PET-MAD-S 1.6 (machine-learned potential) predicts that Sn₂ZrN₄ (Pm) (remark: without LO-TO splitting) has a highest phonon wavenumber at q = 0 (without LO–TO splitting) of 811 1/cm.
PBE0 gives Sn₄SSeTe₂ (P2/m) (-3% biaxial strain parallel to (001)) (remark: doubtful: the step to a band edge, which was taken from another method's bands, may not hold here) a theoretical lowest direct band-gap energy E_dir of 1.082 eV.
EAM (force field) predicts that Pt₂CoNi (Cmmm) (+2% biaxial strain parallel to (010)) has an elastic strain energy of 4.187 meV atom⁻¹ and a half-trace of the in-plane stress tensor (compression negative) of 2.556 GPa.
DFT-PBEsol predicts that Nb₂Ta₈C₅ (C2/m) has a bulk modulus B of 265 GPa.
DFT (r2SCAN) gives Hg₂SSe (P4̄m2) a calculated density of 7.624 g/cc, a ⟨d_NN⟩ of 2.606 Å, a unit-cell edge length a of 4.287 Å, a c-axis length of 6.069 Å and an average nearest-neighbor distance at the 4-coordinate Hg site of 2.627 Å.
DFT-PBEsol predicts that MgSr₃HF₇ (Amm2) has a volume per atom of 14 A^3/atom.
EAM (force field) gives MoW₂Ta (Pmmm) a min. optical phonon freq. at Γ (imag. as negative) of 119.8 1/cm.
DFT-PBE predicts that scandium tantalate (ScTaO₄) (Cmc2₁) (biaxially strained by +1.6% in the (100) plane, cell otherwise fixed) has a theoretical lowest direct band-gap energy E_dir of 3.494 eV.